monoclinic SrCaZr$_2$Al$_8$ (No. 8), neutral Al self-interstitial, 36-atom supercell, elemental reference states | LDA (remark: doubtful: it includes the strain energy of another functional's geometry) | formation energy: 2.7 eV
LaB6 (Pm-3m), neutral La vacancy, 28-atom cell, La-rich | PET-MAD-S 1.6 (machine-learned potential) | formation energy: 4.5 eV
BAlP2 (R3m), neutral Al vacancy, 28-atom cell, from the pure elements | PW91 (remark: doubtful: it includes the strain energy of another functional's geometry) | formation energy: 2.0 eV
ZrTiN2 (R-3m), neutral Ti-on-Zr antisite, 32-atom cell, from the pure elements | r²SCAN | formation energy: 0.1 eV
monoclinic Al$_6$PAs$_5$ (No. 8), neutral As vacancy defect (site 1 of 5), 24-atom supercell, elemental reference states | GGA-PBE | formation energy: 3.8 eV
CuPt-type InAlP$_2$, neutral P vacancy defect (next to 1 Al and 3 In), 28-atom supercell, elemental reference states | GGA-PBE | formation energy: 2.4 eV
Ta2W2CN3 (Cmm2), neutral C vacancy, 32-atom cell, from the pure elements | MACE-MPA-0 (machine-learned potential) | formation energy: 1.5 eV
rhombohedral Ga$_2$Al$_5$ (No. 166), neutral Ga self-interstitial, 28-atom cell, Ga-rich growth conditions | MACE-MPA-0 (machine-learned potential) | formation energy: 1.6 eV
Ga4AlAs5 (I-4), neutral Al-on-As antisite (next to 1 Al and 3 Ga), 30-atom cell, from the pure elements | MACE-MPA-0 (machine-learned potential) | formation energy: 1.9 eV
monoclinic Zn$_2$SnGeN$_4$ (No. 7), neutral N vacancy defect (site 1 of 4), 32-atom supercell, elemental reference states | PET-OMat-S (machine-learned potential) | formation energy: 1.6 eV
MgCdZn4O6 (Cm), neutral Zn vacancy (site 1 of 4), 36-atom cell, from the pure elements | MACE-MPA-0 (machine-learned potential) | formation energy: 4.1 eV
MoAlB MAB phase (Cmcm), neutral Al vacancy, 30-atom cell, from the pure elements | GGA-PBE (remark: doubtful: it includes the strain energy of another functional's geometry) | formation energy: 1.3 eV
PtNi2Cu2Al5 (P3m1), neutral Al-on-Cu antisite (next to 7 Al, 3 Cu and 1 Pt), 30-atom cell, from the pure elements | r²SCAN (remark: doubtful: it includes the strain energy of another functional's geometry) | formation energy: -0.2 eV
rock-salt LiF, neutral Li self-interstitial, 54-atom cell, Li-rich growth conditions | r²SCAN (remark: doubtful: it includes the strain energy of another functional's geometry) | formation energy: 5.8 eV
CdPtF6 (R-3), neutral Cd-on-Pt antisite, 32-atom cell, from the pure elements | GGA-PBEsol | formation energy: 0.7 eV
trigonal CdZn$_3$O$_4$ (No. 156), neutral antisite Zn on the Cd sublattice, 32-atom supercell, elemental reference states | GGA-PBEsol | formation energy: -1.1 eV
tetragonal RuNiAl$_2$ (No. 123), neutral antisite Ru on the Ni sublattice, 32-atom supercell, elemental reference states | GGA-PBE | formation energy: 0.2 eV
triclinic SnSi$_7$Ge$_8$ (No. 1), neutral Si vacancy defect (site 6 of 7), 32-atom supercell, elemental reference states | PET-OMat-S (machine-learned potential) | formation energy: 2.2 eV
Pt$_2$Se$_3$Te, neutral Te vacancy defect in a sheet, 24-atom supercell, elemental reference states | PET-OMAD-S (machine-learned potential) | formation energy: 1.9 eV
monoclinic Ge$_3$Si$_5$ (No. 15), neutral Ge vacancy defect (next to 1 Ge and 3 Si), 32-atom cell, Si-rich growth conditions | GGA-PBE | formation energy: 3.3 eV
tetragonal Si$_2$GeSn (No. 115), neutral antisite Ge on the Si sublattice, 32-atom supercell, elemental reference states | BLYP (remark: doubtful: it includes the strain energy of another functional's geometry) | formation energy: 0.0 eV
orthorhombic TiPdSi$_2$ (No. 31), neutral antisite Pd on the Ti sublattice, 32-atom supercell, elemental reference states | PET-OMAD-S (machine-learned potential) | formation energy: 1.2 eV
orthorhombic SnSiO$_4$ (No. 65), neutral Si vacancy defect, biaxially strained by +2% in the (001) plane (tetragonal {001}), cell of 24 atoms, relative to the elemental phases | SevenNet-l3i5 (machine-learned potential) | formation energy: 12.9 eV
tetragonal BaZnAsF (No. 129), neutral As vacancy defect, 32-atom supercell, elemental reference states | PET-OMat-S+D3(BJ) (machine-learned potential) | formation energy: 2.4 eV
trigonal MgPbI$_4$ (No. 164), neutral Pb vacancy defect, 24-atom supercell, elemental reference states | PBE+D3(BJ) | formation energy: 3.1 eV
trigonal Cd$_2$PI (No. 156), neutral Cd vacancy defect (4-fold site), 36-atom supercell, elemental reference states | GGA-PBE (remark: doubtful) | formation energy: 0.9 eV
trigonal Mo$_2$SSe$_3$ (No. 156), neutral S vacancy defect, 24-atom supercell, elemental reference states | LDA (remark: doubtful: it includes the strain energy of another functional's geometry) | formation energy: 3.9 eV
cubic Co$_3$NiSi$_8$ (No. 221), neutral Co vacancy defect, 24-atom supercell, elemental reference states | GGA-PBE | formation energy: 2.8 eV
chalcopyrite MgSiAs$_2$, neutral antisite Mg on the Si sublattice, 32-atom supercell, elemental reference states | r²SCAN | formation energy: 1.3 eV
rhombohedral In$_3$Ga$_3$PAs$_5$ (No. 146), neutral As vacancy defect (site 3 of 3), 24-atom supercell, elemental reference states | r²SCAN (remark: doubtful: it includes the strain energy of another functional's geometry) | formation energy: 3.3 eV
HfReSi (P31m), neutral Hf vacancy, 27-atom cell, from the pure elements | optB88-vdW (remark: doubtful: it includes the strain energy of another functional's geometry) | formation energy: 4.8 eV
hexagonal BN (No. 187), neutral B vacancy defect (site 1 of 2), 36-atom cell, B-rich growth conditions | rev-vdW-DF2 | formation energy: 10.0 eV